Q: What does PBEsol + Boltzmann transport with a constant mean free path give for Chevrel-phase YMo6Se8 (at the r2SCAN equilibrium geometry) (remark: the same calculation in r2SCAN missed its lab check; the mean Hall coefficient's sign depends on the scattering that is assumed; so anisotropic that a polycrystal's value can lie far from the mean)?
A: The ordinary weak-field Hall coefficient at 295 K (negative if electron-like) (field along a) is 8.81 ×10⁻¹⁰ m³/C, the ordinary weak-field Hall coefficient at 295 K (negative if electron-like) (field along c) is -6.15 ×10⁻¹⁰ m³/C and the ordinary weak-field Hall coefficient at 295 K (negative if electron-like) (averaged over directions) is 3.82 ×10⁻¹⁰ m³/C.

Task: estimate the DFT-PBEsol result for YCu2Si2 (I4/mmm) (remark: not checked against measurements).
Answer: ballistic conductance per area (across the (001) plane) 0.507 ×10¹⁵ S/m², ballistic conductance per area (across the (100) plane) 0.475 ×10¹⁵ S/m², ballistic conductance per area (across the (110) plane) 0.453 ×10¹⁵ S/m², ballistic conductance per area (across the (101) plane) 0.483 ×10¹⁵ S/m², ballistic conductance per area (across the (111) plane) 0.457 ×10¹⁵ S/m² and ballistic conductance per area (mean over all planes) 0.486 ×10¹⁵ S/m²

Q: What does HSE06 on r2SCAN geometries give for an O atom (bonded to 1 In, 2 Ga and 1 Zn; 3.54 Å from the defect) at interstitial H (charge -1; as H on metal; nearest metals Ga at 1.6 Å, In at 2.7 Å, Ga at 2.7 Å, Ga at 2.9 Å and Zn at 2.9 Å) in low-density a-InGaZnO4 (ρ = 5.24 g/cm³) (remark: such values missed their lab check; a learned potential made the glass; usually not the lowest form at this charge)?
A: The quadrupole coupling C_Q of ¹⁷O is -2.82 MHz.

Task: estimate the DFT-r2SCAN result for interstitial Zn in α-quartz SiO2 (P3221).
Answer: Bader charge of the Zn atom (defect charge +2) 1.41 e, Bader charge of the Zn atom (defect charge +1) 0.82 e, Bader charge of the Zn atom (defect charge 0) 0.37 e and Bader charge of the Zn atom (defect charge -2) 0.27 e

Q: What does r2SCAN+rVV10 give for wurtzite GaN with Ca on 25% of the cation sites and Ti on 25% of the cation sites (stress-free, one quasi-random Ga24Ca12Ti12N48 cell)?
A: The mean Born effective charge of Ga (perpendicular to c) is 2.81 e, the mean Born effective charge of Ga (along c) is 2.89 e, the mean Born effective charge of Ca (perpendicular to c) is 2.26 e, the mean Born effective charge of Ca (along c) is 2.36 e, the mean Born effective charge of Ti (perpendicular to c) is 3.52 e and the mean Born effective charge of Ti (along c) is 3.55 e.

Q: What does LAK ΔSCF on r2SCAN geometries give for a Ga atom (neighbours O at 1.87, 1.91, 1.94, 1.96 and 2.05 Å; nearest metal Ga at 2.93 Å; 2.72 Å from the defect) at interstitial H (charge +1; as a hydroxyl; nearest metals Ga at 2.4 Å, Ga at 2.5 Å, Ga at 2.5 Å, Ga at 2.7 Å and Ga at 2.8 Å) in amorphous Ga2O3 (a-Ga2O3) (remark: not checked against measurements; a learned potential made the glass; without the cell's charged background, about 0.2 eV higher per unit of positive charge)?
A: The core-level Ga 2p binding-energy shift (relative to its element's mean in the defect-free film) is 0.56 eV.

Q: What does LAK on r2SCAN geometries give for an O atom (bonded to 1 In and 2 Ga; 3.68 Å from the defect) at interstitial H (charge -1; as a hydroxyl; nearest metals Ga at 2.4 Å, Ga at 2.5 Å, In at 2.6 Å, Ga at 2.7 Å and In at 2.9 Å) in amorphous phase of In-Ga-Zn-O with 1:4:1 cation stoichiometry (remark: such values missed their lab check; a learned potential made the glass; metals trap two of the electrons, and in HSE06 such forms are almost never as stable as charge +1; includes a lasting rearrangement of the glass)?
A: The quadrupole coupling C_Q of ¹⁷O is 4.99 MHz.

Q: What does DFT-HSE06 give for the Br_Si defect in diamond cubic elemental silicon (No. 227) (net charge +1 e) (remark: rough, as its electronic state depends on the k-points)?
A: The distance from Br to Si (the 4 nearest Si) is 2.70 Å and the stretching force constant between Br and Si (the 4 nearest Si) is -0.1 eV/Å².

Task: estimate the ωB97M-V/C-PCM//B3LYP-D4 result for the oxidation of the Si–Ge bond in the SiGe cluster model Si(OH)3-GeH3 by H2O2 in aqueous solution (3 extra explicit H2O, [etchant] = 1 M, multistep oxidation pathway) (remark: this method missed its lab check; ωB97M-V's barriers for Ge and SiGe are far above those from measured etch rates).
Answer: Gibbs energy barrier at 25 °C (largest rise from the reactants or any minimum reached first) 94.6 kJ/mol and log10 of the Eyring rate per bond in s⁻¹ (25 °C, 1 mol/L of etchant) -3.8

Task: estimate the HSE06 (partly with r2SCAN force constants) + T-matrix and Boltzmann transport result for the Ni_Si defect in 4H-carborundum (4H, Si(h) site, charge state -1, 3 unpaired electrons, free-carrier scattering neglected, defect concentration 1×10²⁰ cm⁻³, directionally averaged) (remark: the same calculation in r2SCAN missed its lab check on dopants that give free carriers; the defect's scattering is probably a little low; leaves out scattering by the defect's spin or reorientation; from a small supercell, whose images affect the defect strongly).
Answer: lattice thermal conductivity at 200 K 419 W/(m K), lattice thermal conductivity at 400 K 167 W/(m K) and lattice thermal conductivity at 600 K 111 W/(m K)

Q: What does RPBE//rev-vdW-DF2 give for RuF4(ads) → RuF3(ads) + F(ads) on RuAl(100) (Al termination, I precoverage 4.7 nm⁻²) (1.07 nm² surface supercell) (remark: the layer rearranges into a higher form than its reference, and a lower one may exist)?
A: The activation barrier from the adsorbed reactant is 0.78 eV, the reverse activation barrier from the separately adsorbed products is 1.82 eV and the energy of the transition state less that on the clean surface, both relative to the gas is 2.38 eV.

Q: What does HSE06 (partly with r2SCAN force constants) + T-matrix and Boltzmann transport give for the Mg_i defect in c-diindium trioxide (charge state +2, free-carrier scattering neglected, defect concentration 1 × 10²⁰ cm⁻³) (remark: the same calculation in r2SCAN missed its lab check on dopants that give free carriers; the defect's scattering is probably a little low)?
A: The mean phonon-defect scattering rate from the force-constant change alone (0.5 THz) is 0.025 ns⁻¹, the mean phonon-defect scattering rate from the force-constant change alone (1 THz) is 0.51 ns⁻¹, the mean phonon-defect scattering rate from the force-constant change alone (1.5 THz) is 3.6 ns⁻¹, the mean phonon-defect scattering rate from the force-constant change alone (2 THz) is 16 ns⁻¹, the mean phonon-defect scattering rate from the force-constant change alone (3 THz) is 100 ns⁻¹ and the mean phonon-defect scattering rate from the force-constant change alone (4 THz) is 120 ns⁻¹.